crystal & space group & case & theory & remark & result \\
\hline
SnCuLu & P6$_3$mc & r2SCAN-relaxed structure & r2SCAN + SOC & - & average carrier speed at the Fermi level 6.39 ×10⁵ m/s \\
Rh growth on Rh(111) by thermal ALD, half-cycle A: Rh(acac)(CO)$_2$, half-cycle B: N$_2$H$_4$ & - & doses: 10 Pa for 2 s then 100 Pa for 10 s, with 5 s purges, acac: acetylacetonate & a mean-field microkinetic model on rev-vdW-DF2 (worse than guessing on published processes) & this model missed its lab check; the model has no sink for the precursor's carbon, so any that stays limits growth; unlimited, CVD-like growth from an endless supply of gas, with solid C favoured & net number of Rh atoms deposited per unit area per cycle at 300 °C 6.4 atoms/nm²; net number of Rh atoms deposited per unit area per cycle at 400 °C 52 atoms/nm² \\
bare amorphous HfO$_2$ surface & - & reaction Hf(hfac)4* + 4 H* (on O) → Hf vacancy holding 4 H + Hf(hfac)4(g) at a top Hf atom (originally bonded to 5 O), cell area 1.19 nm² & ωB97M-V//r2SCAN+rVV10 & not checked against measurements; a state may be metastable; crowded by its periodic images; one patch of a glass that a learned potential made & E$_{des}$ of the etch product 2.99 eV \\
O in place of one N atom 2.4 Å below the N-terminated ε-TaN(10-11) surface & - & - & BEEF-vdW on rescaled rev-vdW-DF2 geometries & the same calculation in rev-vdW-DF2 missed its lab check on pure metals; metastable, as the impurity lies lower away from the site & substitution energy (O taken from gaseous H2O minus H2, N returned to gaseous NH3 minus 3/2 H2) 0.53 eV; E$_{seg}$ (vs. equivalent site 4.8 Å deep, negative when this site is preferred) 0.00 eV \\
β-ZrF$_4$ (100) facet & - & reaction ZrH2* + F* + SiH4(g) → ZrH3* + SiH3F(g) at a top Zr atom (originally bonded to 6 F), cell area 1.54 nm² & ωB97M-V//r2SCAN+rVV10 & not checked against measurements & reaction energy of ligand uptake 1.18 eV \\
amorphous Si3N4 with 4.3 NH2 and 4.3 NH per nm² & - & (cyclopentadienyl)tris(dimethylamido)hafnium adsorbed on a full inhibitor layer of pivalic acid (bound by tBuCOOH + NH2* → C5H9O2* + NH3; 3.4 per nm²), 1.16 nm² cell & HSE06-D3(BJ)//r2SCAN+rVV10 & not checked against measurements; one patch of a glass that a learned potential made; the slab has a lower form & ΔE$_{ads}$ for the molecularly adsorbed state (negative = stable) -0.75 eV \\
amorphous In-Zn-O with In:Zn = 1:5 & - & Zn atom (bonded to 4 O and 1 H; to 4 O without the defect; 1.91 Å from the defect) at interstitial H (charge -1; as H on metal; nearest metals Zn at 1.7 Å, Zn at 1.9 Å, Zn at 2.3 Å, Zn at 2.6 Å and Zn at 3.1 Å) & LAK on r2SCAN geometries & such values missed their lab check; a learned potential made the glass; usually not the lowest form at this charge & ⁶⁷Zn quadrupole coupling constant (C_Q) -21.5 MHz \\
the product complex of the gas-phase ligand exchange PtCl2(CO)2 + BH3 → PtHCl(CO)2 + BH2Cl & - & singlet & ωB97X-D3(BJ) & - & S − S(separated reactants) at 298 K and 1 bar -131.4 J/(mol K); internuclear distance R(Cl–B) of the additional bond between the two reactant fragments 2.05 Å; Mayer bond order of the additional Cl–B bond between the two reactants 0.63; sum of Hirshfeld charges on the atoms of the first reactant 0.23 e \\
SiMe4 adsorbed on bare RuAl(110) & - & intact molecule, surface coverage 1.00 nm^-2 & r2SCAN+rVV10 & - & adsorbate net charge from Bader analysis 0.00 e; ΔWF on adsorption -0.74 eV \\
exchange reaction RuOF$_4$(g) + AlH$_3$(g) → RuH(O)F$_3$(g) + AlH$_2$F(g) & - & - & ωB97X-D3(BJ) & - & distance between the Ru and F atoms of the reacting bond in the first reactant 1.83 Å; Mayer bond order (MBO) of the reactive Ru–F bond in the first reactant 0.83; Hirshfeld stockholder charge of the first reactant's ruthenium atom 1.00 e; length of the reacting Al–H bond in the second reactant 1.59 Å; BO_Mayer(Al–H) of the reacting bond in reactant 2 0.95; aluminum partial charge in reactant 2 (Hirshfeld scheme) 0.49 e \\
gas-phase dissociative electron attachment e⁻ + Sn(NMe2)2 → Sn(NMe2)⁻ + NMe2 & - & - & B2GP-PLYP-D3(BJ)//ωB97X-D3(BJ) & not checked against measurements & thermodynamic threshold energy at 0 K 1.99 eV \\
amorphous 5:1:6 indium-gallium-zinc oxide & - & O atom (bonded to 2 In and 2 Zn at 1.98 to 2.17 Å), quenched sample no. 3, free of defects & r2SCAN with semicore states & such values missed their lab check; a learned potential made the glass & ¹⁷O C_Q -2.14 MHz \\
Al6Re & Cmcm & - & RPBE & not checked against measurements & total Fermi surface area, summed over both spins 10.2 Å⁻²; average carrier speed at the Fermi level 5.59 ×10⁵ m/s; density of states at the Fermi level 0.217 states/(eV atom) \\
am-InGaZnO$_4$ & - & O atom (bonded to 1 In and 2 Zn; 3.48 Å from the defect) at an O vacancy (charge 0; the missing O was bonded to 1 In and 3 Zn; nearest metals In at 1.6 Å, Zn at 1.8 Å, Zn at 2.2 Å, Zn at 2.6 Å and In at 3.2 Å) & r²SCAN & such values missed their lab check; a learned potential made the glass & ¹⁷O C_Q 2.48 MHz; quadrupolar asymmetry 0.32 \\
the gas-phase reaction Ru(EtCp)(dmpd) + H2O → Ru(dmpd)(OH) + EtCpH & - & dmpd: 2,4-dimethylpentadienyl & transition-state theory on ωB97M(2)//PBE0-D3(BJ) & not checked against measurements; the saddle lies below the separated products; the barrier from the reactants' complex may be much higher & common logarithm of the pseudo-unimolecular rate constant in s⁻¹ at 200 °C with the co-reactant at 100 Pa -18.6; common logarithm of the pseudo-unimolecular rate constant in s⁻¹ at 300 °C with the co-reactant at 100 Pa -14.8; common logarithm of the pseudo-unimolecular rate constant in s⁻¹ at 400 °C with the co-reactant at 100 Pa -12.3 \\
initially bare Cu(110), after adsorbing 5.6 O per nm² & - & reaction H2O(g) → O(surface) + H2(g), 0.72 nm² cell & RPBE//r2SCAN+rVV10 & r2SCAN+rVV10 missed its lab check; a rebuilt layer, which a real surface needn't reach & mean ΔE$_{rxn}$ from zero up to this coverage 0.85 eV \\